Simulation summary

Within DFT-r2SCAN, the (11-1) surface plane of Hf4 Mg1 N2 S4 (space group P2/m) is found to have a surface energy of 0.95 J/m².
Within DFT-r2SCAN, As1 Cs1 Ir1 Pt1 Si1 (space group Imm2) is found to have a calculated band gap of 0.00 eV.
Ba1 Cu1 S3 Tm1 (space group Cmcm) (light: sun, lifetime: 1, gap: HSE06, bands: semilocal) was studied in HSE06, without spin-orbit coupling (remark: 4f levels left out), where its calculated band gap in the cell equals 2.08 eV.
O3 Ra1 Sn1 (space group P63/mmc) was studied in DFT-HSE06, where its calculated band gap equals 3.10 eV.
Within r2SCAN+rVV10, Mg1 N3 P1 Zn1 (space group Cc) is found to have a bulk modulus of 182 GPa.
Within DFT-r2SCAN, C1 Li1 Zn1 (space group P-3m1) is found to have a volume of 13.3 Å³ per atom.
Within DFT-r2SCAN, As2 K1 Mg1 Mn1 (space group I-4m2) is found to have a formation energy of -0.64 eV per atom.
Within B3LYP, B15 Cu15 In1 Li1 S32 (space group P-4) is found to have a volume of 15.2 Å³ per atom.
K2ZnSiSe4 (space group I-42m) was studied in DFT-r2SCAN, where its density equals 3.90 g/cm³, its energy above competing phases equals 19 meV/atom and its cohesive energy equals 3.29 eV/atom.
Ca3SbBO3 (space group P63/mmc) was studied in DFT-r2SCAN, where its shear modulus equals 46 GPa and its Young's modulus equals 112 GPa.
Hg1 Mn1 O12 Te3 (space group R-3) was studied in r2SCAN+U, where its formation energy equals -0.98 eV per atom.
Ca2 Co3 O8 (space group P-1) was studied in r2SCAN+U (remark: the magnetic order is undecided), where its largest atomic moment equals 0.91 μB, its magnetisation equals 0.08 T and its lead of parallel spins over the best other order equals -4 meV per magnetic atom.
Within RPBE, the (0001) surface plane of As1 Ni2 Te2 (space group P63/mmc) (slab: large) is found to have an adsorption energy of O by RPBE of 2.14 eV, an adsorption energy of OH by RPBE of 1.29 eV and an adsorption energy of O less that of OH by RPBE of 0.85 eV.
O47 S1 Sb16 W8 (space group P1) was studied in r2SCANh, where its volume equals 14.5 Å³ per atom.
Within DFT-r2SCAN, Al1 Rh2 Ti1 (space group I4/mmm) is found to have a shear modulus of 99 GPa and a Young's modulus of 257 GPa.
Within r2SCAN+rVV10, Cu1 O3 Ta1 (space group R-3c) is found to have a shear modulus of 72 GPa and a Young's modulus of 197 GPa.
Bi2 Ga3 La3 O12 (space group Ia-3d) was studied in DFT-r2SCAN, where its electronic permittivity by r2SCAN equals 4.56.
InTi3S6 (space group C2/m) was studied in r2SCAN+rVV10, where its shear modulus equals 33 GPa and its Young's modulus equals 76 GPa.
Within DFT-HSE06, K2C2O4·H2O (space group C2/c) is found to have a calculated least direct gap of 5.36 eV.
Within DFT-HSE06, trimagnesium diarsenate (space group P21/c) is found to have a calculated least direct gap of 6.02 eV, a calculated band gap with spin-orbit coupling of 6.00 eV, a density of 3.36 g/cm³ and an energy above competing phases of -36 meV/atom.
stumpflite (PtSb) was studied in DFT-r2SCAN, where its net magnetic moment equals 0.00 μB per atom.
Within DFT-r2SCAN, C3 Li1 Na2 Ti3 (space group Cmcm) is found to have a formation energy of 0.14 eV per atom.
The (011) surface plane of monazite-type lanthanum orthoarsenate was studied in band alignment (HSE06, as a correction to r2SCAN), where its barrier for electrons from GaN by HSE06 equals 1.13 eV, its barrier for holes from GaN by HSE06 equals 2.08 eV and its limiting barrier from GaN by HSE06 at the most stable face equals 1.13 eV.
CoNi23Ga12Sb12 (space group C2/m) was studied in r2SCAN+rVV10, where its volume equals 15.3 Å³ per atom.
Ca1 Hf3 N5 Sc1 (space group C2/m) was studied in DFT-r2SCAN, where its density equals 9.51 g/cm³, its energy above competing phases equals 0 meV/atom, its cohesive energy equals 6.88 eV/atom and its states at Fermi level equals 0.18 per eV per atom.
The (001) surface plane of C1 O1 Y2 (space group I41/amd) was studied in DFT-r2SCAN, where its work function equals 2.69 eV.
Within DFT-HSE06, Cr2 O12 Ti1 Zr2 (space group C2/c) is found to have a calculated band gap of 3.21 eV.
The (210) surface plane of Be1 Pt1 (space group P213) was studied in DFT-r2SCAN, where its surface energy equals 1.96 J/m².
Within DFT-r2SCAN, the (210) surface plane of Hf1 Mn1 Si1 (space group Pnma) is found to have a work function of 4.43 eV.
The (10-1) surface plane of C6 Ti1 V5 (space group C2/m) was studied in DFT-r2SCAN, where its work function equals 4.12 eV.
The (011) surface plane of Co1 Cu1 Ga2 Y2 (space group Pmc21) was studied in DFT-r2SCAN, where its adsorption energy of whole N2 in r2SCAN equals -1.50 eV.
Within r2SCAN+rVV10, In1 Li1 Mg2 O4 (space group I-4m2) is found to have a calculated least direct gap of 3.30 eV.